Simulation summary

| Compound | Symmetry | Case | Theory | Remark | Result |
|---|---|---|---|---|---|
| Ba₂SrAg | #160 | (11-20) face, 6.8 Å thick film | r²SCAN+D3(BJ)-ATM | - | vacuum work function 2.5 eV |
| GeSb2Te4 | R3m | Ti substituting for Sb (site 1 of 2), 1 in 8 | SOGGA11 | doubtful | cell spin magnetic moment 0.097 μB; highest spin moment of any atom 0.072 μB |
| USb₂O₆ | #12 | sheet, 2L | HSE06+D3(BJ) | - | CBM depth below vacuum 3.4 eV |
| Co₂AuSi₄ | #166 | gallium atom occupying a silicon lattice site (10-fold site), 1 out of 16 | MS2 | - | density of states within about 0.4 eV of the Fermi energy 0.378 states/eV per atom |
| Ba₂Mg₄Sn₃Sb | #115 | - | DFT-r2SCAN | - | lattice parameter a 4.982 Å; cell parameter along the c axis 11.88 Å |
| SrB₂MnO₆ | #148 | - | DFT-HSE06 | - | theoretical widest gap in the density of states around EF 3.713 eV; theoretical ε(lowest unoccupied) − ε(highest occupied) 3.713 eV; highest spin moment of any atom 2.766 μB |
| Pt3Ag | R-3m | (11-20) surface, 6.9 Å film | DFT-PBEsol | - | vacuum work function 4.8 eV |
| HfNbNiSi₂ | #12 | - | r²SCAN+rVV10 | - | ΔHf -0.8 eV per atom |
| ScZrZn2 | - | (010) film, about 14 Å thick ({110} on the underlying cubic axes) | DFT-PBEsol | - | theoretical bandgap 0.0 eV |
| β-LiAlH₄ | - | (001) face, 5.2 Å thick film | DFT-PBEsol | - | surface energy per unit area 0.2 J/m2 |
| Rh₄Pt₅ | #139 | - | PET-MAD-S 1.6 (machine-learned potential) | - | bulk modulus B0 235 GPa |
| BaYPt₂P₂ | #164 | neutral barium-site vacancy, 24 atoms per supercell, pure elements as reference | DFT-r2SCAN | - | E_form 3.9 eV |
| NpI3 | Cmcm | sheet, 1 layer | rVV10 | - | CBM depth below vacuum 4.6 eV |
| Ti₃Rh₆FeCo₂ | #12 | - | PBEsol+DMFT | not the ground state | maximum PM-phase persistent d-shell moment 2.095 μB; maximum short-time (τ = 0) d-shell moment 2.498 μB |
| Sn4S6SeTe | R3m | neutral Te interstitial, 24-atom cell, from the pure elements | optB88-vdW | doubtful | E_form 0.8 eV |
| La₃O₄At | #123 | lutetium atom occupying a lanthanum lattice site (4-fold site), 1 out of 12 | DFT-r2SCAN | - | theoretical widest gap in the density of states around EF 3.117 eV; theoretical ε(lowest unoccupied) − ε(highest occupied) 3.117 eV |